DFT results

With GGA-PBEsol, we obtain for a 2D sheet of ThNI a calculated minimum direct band gap of 2.644 eV.
With HSE, we obtain for Na4AlGa3O8 [P1] (on the lattice of Cu4AlGa3O8) a calculated minimum direct band gap of 5.418 eV.
With DFT-LDA, we obtain for alpha-CO (-1.2% uniaxial strain along [001]) (remark: doubtful: the cells may differ in a second way, such as a distortion that only some of them made, so their differences needn't come from the stated change) a calculated minimum direct band gap of 5.599 eV.
With r²SCAN, we obtain for CsTlLi2Br4 [I-42m] a calculated minimum direct band gap of 4.124 eV.
Calculations on In3Al2P3Sb2 [Imm2] (+1% uniaxial strain along [100], other dimensions held) with HSE yield a calculated minimum direct band gap of 1.068 eV.
With DD-RSH-CAM, we obtain for CsBrI6 [R-3m] a calculated minimum direct band gap of 2.233 eV and a 50th-percentile optical transition energy of 4.410 eV.
Calculations on 9R perovskite BaSiO3 (+1.5% biaxial strain in the (0001) plane) with HSE yield a calculated minimum direct band gap of 5.266 eV, a hole effective mass (harmonic mean over directions) of 1.788 m₀ and an average in-plane stress (tensile positive) of 5.054 GPa.
Calculations on zinc-blende InP [F-43m] (+4.5% shear strain between [001] and [110]) with r2SCANh yield a calculated minimum direct band gap of 1.403 eV, a strain energy E_s of 7.842 meV per atom and a shear stress σ_s of 2.172 GPa. In the lab, unstrained InP (sphalerite, F-43m) shows a band gap of 1.35 eV (at Γ).
Calculations on C6H6N2O4S [Cc] (at 1.5 GPa) with HSE06+D3 yield a calculated minimum direct band gap of 3.761 eV.
With HSE, we obtain for stannite Cu2HgSnSe4 [I-42m] (-1.2% biaxial strain in the (001) plane) a calculated minimum direct band gap of 0.340 eV. Measurements on unstrained Cu2HgSnSe4 (stannite, I-42m) find a band gap of 0.17 eV (300 K, direct).
Calculations on CaAgBi [P63mc] (at 4 GPa) with HSE yield a calculated minimum direct band gap of 0.335 eV.
With HSEsol, we obtain for LiCa2AgCl6 [R3] a calculated minimum direct band gap of 5.120 eV and a 50th-percentile optical transition energy of 10.62 eV.